{"formula": "CrMo₂N₄Ru", "sg": "No. 156", "xc": "r2SCAN", "cell parameter a [Å]": 2.812, "c-axis lattice parameter [Å]": 11.11, "crystallographic density Dx [g cm⁻³]": 8.751, "average nearest-neighbor distance ⟨dNN⟩ [Å]": 2.090}
{"formula": "Ni10HgAu", "sg": "C2/m", "case": "+4.5% shear strain between [010] and [100]", "xc": "HSE12s", "theoretical band gap [eV]": 0.00}
{"formula": "AlLaOSe₂", "sg": "No. 129", "xc": "HSE06", "theoretical band gap [eV]": 2.21}
{"formula": "Mo₂Se₃Sn₂Te₅", "sg": "No. 8", "case": "at p = 8 GPa", "xc": "r²SCAN+rVV10", "density of states N(E) averaged over approximately EF ± 0.4 eV [states/eV per atom]": 0.455}
{"formula": "brownmillerite-type In₂O₅Sr₂", "xc": "B1WC", "theoretical band gap [eV]": 2.18}
{"formula": "rutile copper(II) fluoride", "sg": "No. 136", "xc": "PBEsol+DMFT", "remark": "not the ground state", "largest screened d-shell local moment in the paramagnetic phase [Bohr magnetons]": 0.968, "max. instantaneous d moment [Bohr magnetons]": 0.986}
{"formula": "In", "sg": "Im-3m", "xc": "PET-OMat-S (machine-learned potential)", "c11 [GPa]": 43.32, "c12 [GPa]": 35.22, "c44 [GPa]": -0.10}
{"formula": "Ni₄PtRh₅", "sg": "No. 156", "case": "uniaxial strain ∥ [0001]: -3.6%, transverse dimensions constant", "xc": "HSE06", "remark": "doubtful: the cells may be in different spin or electronic states, so their differences needn't come from the stated change", "density of states N(E) averaged over approximately EF ± 0.2 eV [states/eV per atom]": 0.471, "spin polarization near EF [%]": 5.69, "largest atomic spin magnetic moment [Bohr magnetons]": 1.234, "ΔE vs. the undeformed cell [meV/atom]": 18.44}
{"formula": "MgSe₄Y₂", "sg": "No. 82", "xc": "HSE06", "cell volume per atom [Å³ per atom]": 33.6}
{"formula": "Mg2TlAl2", "sg": "P2/m", "xc": "PET-MAD-S 1.6 (machine-learned potential)", "remark": "without LO-TO splitting", "ω_max(Γ) [cm^-1]": 335}
{"formula": "Cu₃Nb", "sg": "No. 225", "xc": "PBEsol", "density of states N(E) averaged over approximately EF ± 0.2 eV [states/eV per atom]": 0.370, "mean Fermi speed [10⁵ m/s]": 4.076}
{"formula": "LuBiC3N6", "sg": "R3", "case": "-1% biaxial strain in the (0001) plane", "xc": "HSE06", "cell parameter a [Å]": 6.412, "c-axis lattice parameter [Å]": 15.03, "crystallographic density Dx [g cm⁻³]": 4.692, "average nearest-neighbor distance ⟨dNN⟩ [Å]": 1.409, "shortest N nearest-neighbour distance [Å]": 1.204, "longest N bond length in the first coordination shell [Å]": 1.239}